Simulation summary

1. Si-decorated Σ7(321)/[-111] STGB in fcc-Cu, substituting for Cu, 4.18 solute atoms per nm²: PBEsol + Landauer transport (remark: the same calculation in r2SCAN missed its lab check on pure metals' clean boundaries; may not be converged) specific resistance added to the clean boundary's 0.173 fΩ m², specific resistance 0.329 fΩ m², mean electron reflection probability 27.3 %, Landauer conductance per area 0.8313 ×10¹⁵ S/m²
2. Si dangling-bond defect backed by Ge, O and Si, one each, near the interface of HfO2/SiO2 on Si0.75Ge0.25(001) strained to Si, 0.6 Å into the Si0.75Ge0.25 from interface 1, the upper (001) face of Si0.75Ge0.25 against SiO2, total charge 0, reaction: Si-H + H2S → Si-SH + H2: RPBE (remark: one path at one site in one model; an end point may not be fully relaxed; the products have a lower arrangement; not checked against measurements) energy of the final state relative to the neutral passivated site alone and H2S in the gas 1.25 eV
3. uncoated AlN(10-10) substrate, ordered monolayer of the sulfonic acid C8H18O3S (R-SO3H → RSO3* + H*, R = octyl, H* on a surface anion), 3.24 molecules per nm², 1 per cell: BEEF-vdW on rev-vdW-DF2 geometries (remark: this kind of calculation missed its lab check; such changes were mostly too negative) change in work function on coating (the step in the vacuum level, with no band bending) -0.65 eV
4. α-cristobalite SiO2(101) surface with 4.9 single silanol groups/nm², reaction O-Sn(OMe)3* + NH3 → O-Sn(NH2)(OMe)2* + MeOH (co-reactant's ligand exchange; following O-H* + Sn(OMe)4 → O-Sn(OMe)3* + MeOH; the grafted Sn is bonded to one O and one OH of the surface), 1.63 nm² cell: r2SCAN+rVV10 (remark: this method missed its lab check on barriers) activation barrier (from the adsorbed state) 0.70 eV, transition-state energy (relative to the separated reactants) -0.48 eV, reverse barrier (from the adsorbed products) 0.03 eV, overall barrier (largest rise from any state to a later one, desorption included) 1.69 eV
5. MoF5 adsorbed on Si-terminated tetragonal MoSi2(112) precovered with 19.4 Mo per nm², 1.24 nm² cell: r2SCAN+rVV10//rev-vdW-DF2 (remark: the same calculation in rev-vdW-DF2 missed its lab check on clean surfaces; the surface itself rearranges; an adsorbed state may be short-lived; it may split as it lands) adsorption energy (negative if bound) -6.70 eV, change in adsorption energy from the clean surface (positive if weaker) -3.29 eV
6. zinc-blende BN, nearest-neighbor H_i–Be_B pair, charge -1, spin 1/2, about C3v symmetry, nucleus: N with 4 B at 1.56 to 1.58 Å, 3.09 Å from the atom with the most spin, mean of 3 alike: r2SCAN on HSE06 geometries (remark: this charge is never the stable one; in a test radical the isotropic part was over 25% off the all-electron value) isotropic ¹⁴N hyperfine coupling a 8.22 MHz, axial ¹⁴N hyperfine coupling b (A∥ = a + 2b) 0.21 MHz
7. reaction NiCp(NO)* → Ni(Cp)* + NO* on Al/Ni-terminated NiAl(110) precovered with 6.4 CH3 per nm², 0.94 nm² cell: RPBE//rev-vdW-DF2 (remark: the saddle has no imaginary mode on a rigid slab) energy of the transition state relative to the gas-phase reactant 1.34 eV, energy of the transition state less that on the clean surface, both relative to the gas 1.25 eV
8. monoclinic HfO2 in P21/c, No. 14, nearest-neighbor W_Hf–Sr_Hf pair, charge +1, spin 1/2, about C1 symmetry, nucleus: W with 7 O at 1.80 to 2.24 Å, part of the defect, 3.87 Å from the atom with the most spin: HSE06 hybrid DFT (remark: transition-metal guests' couplings missed their lab check; this charge is never the stable one; the PAW potential made test molecules' isotropic parts too large; the isotropic part lacks core polarization; in a test radical the isotropic part was over 25% off the all-electron value) principal ¹⁸³W hyperfine value (smallest in size) 0.02 MHz, principal ¹⁸³W hyperfine value (middle in size) -0.08 MHz, principal ¹⁸³W hyperfine value (largest in size) -0.13 MHz